With r2SCAN+rVV10 with HSE06 band edges, we obtain for La on Pb's site in β-PbO (Pbcm) (in the growth that favours it most) a formation energy with Fermi level at valence band top (charge +1) of -0.79 eV, a formation energy with Fermi level at valence band top (charge 0) of 2.17 eV and a formation energy with Fermi level at valence band top (charge -1) of 5.42 eV.

With r2SCAN with HSE06 band edges, we obtain for a silicon-site vacancy (VSi) in triclinic FeSi$_4$As$_4$ (P1) (1a site (0.24, 0.35, 0.44), most favorable growth conditions for the defect) (remark: further charges may be stable) a formation energy with Fermi level at valence band top (charge -2) of 4.21 eV, a formation energy with Fermi level at valence band top (charge -3) of 5.73 eV and a formation energy with Fermi level at valence band top (charge -4) of 7.55 eV.

Calculations on a silicon-site vacancy (VSi) in monoclinic Ba$_3$Si$_4$P$_6$ (P2$_1$/m) (site multiplicity 2, Wyckoff letter e, coordinates 0.83 0.25 0.3) with r2SCAN with HSE06 band edges yield a transition level above valence band (+1/0) of 0.22 eV and a transition level below conduction band (+1/0) of 0.86 eV.

With r2SCAN with HSE06 band edges, we obtain for Mg on Cd's site in MgCd2S3 (Imm2) (in the growth that favours it most) a formation energy with Fermi level at valence band top (charge +2) of 0.69 eV and a formation energy with Fermi level at valence band top (charge 0) of 0.03 eV.

With r²SCAN, we obtain for Sb in dilute solid solution in hexagonal Ta$_5$N$_6$ (P6$_3$/mcm) (remark: it replaces Ta) a heat of solution at saturation of 4.34 eV and a change of volume of 6.1 Å³ per solute atom.

Calculations on praseodymium-site zirconium (ZrPr) in tetragonal praseodymium oxide bromide (PrOBr) (P4/nmm) (under the most favorable growth conditions for the defect) with r2SCAN+rVV10 with HSE06 band edges yield a formation energy with Fermi level in mid gap of -0.27 eV.

With r2SCAN+rVV10, we obtain for a (130) slab of orthorhombic BaBi$_2$S$_4$ (Cmcm) (BaS termination above 2 S) a surface energy of 0.45 J/m2.

Calculations on F on O's site in C8H6Cl2O4 (Pnma) (site 4c at 0.36 0.25 0.57, in equilibrium with the phases into which the crystal would decompose) with r2SCAN+rVV10 with HSE06 band edges (remark: further charges may be stable) yield a formation energy with Fermi level in mid gap of 0.58 eV.